Computed values

Crystal; Symmetry; System; experimental value; Method; Remark; Bulk elastic modulus [GPa]
TiWN; P4/nmm; -; -; r2SCAN; -; 270
orthorhombic NiIrMnV; Pmmm, #47; -; -; LDA; -; 282
Cs2MgPb; Cmcm; -; -; r2SCAN; -; 11
hexagonal MgBaSi; P6_3/mmc, #194; -; -; PBEsol; -; 37
monoclinic AuAgNi8; P2/m, #10; -; -; EAM (force field); -; 129
hexagonal FeHfAs; P-62m, #189; -; -; r2SCAN; "not the ground state; doubtful"; 167
monoclinic NiCuAg2Co2; C2/m, #12; -; -; PET-OMat-S (machine-learned potential); -; 133
hexagonal Ir3PuB2; P6/mmm, #191; -; -; MACE-MPA-0 (machine-learned potential); -; 277
triclinic PdTe2Br6; P-1, #2; -; -; rVV10; -; 15
Cr8N; P42/mnm; -; -; r2SCAN; -; 280
LiCd2InTe4; I-42m; -; -; r2SCAN; -; 33
Mn4N; Pm-3m; -; -; r2SCAN; doubtful; 116
tetragonal GaHfSc; P4/nmm, #129; -; -; PET-MAD-S 1.6 (machine-learned potential); -; 76
orthorhombic Ba4AsI5; Immm, #71; -; -; PBEsol; -; 17
Cd2ScBiO6; R3; -; -; SevenNet-0 (machine-learned potential); -; 132
monoclinic VNbIn2O8; P2, #3; -; -; CHGNet 0.3.0 (machine-learned potential); -; 123
cubic tricopper antimonide; Pm-3m, #221; -; -; r2SCAN; -; 120
orthorhombic PtTi2Zr; Ama2, #40; -; -; MACE-MPA-0 (machine-learned potential); -; 161
zinc-blende SrO; F-43m; -; SrO (Fm-3m): bulk modulus 88 GPa (ultrasonics); MACE-MPA-0 (machine-learned potential); -; 60
cubic Fe3Cr; Pm-3n, #223; -; -; PBEsol; doubtful; 203
rhombohedral In4AgNi2; R-3m, #166; -; -; SevenNet-0 (machine-learned potential); -; 74
monoclinic Al2TeS4; C2/m, #12; constrained to the In2TeS4 lattice; -; HSE06+D3; -; 8
Ta2Nb2Ni5; Immm; on the lattice of Ta2Nb2Ir5; -; r2SCAN; -; 90
tetragonal Al4SnRhSc; P4/mmm, #123; constrained to the ScRhGaAl4 lattice; -; r2SCAN; -; 136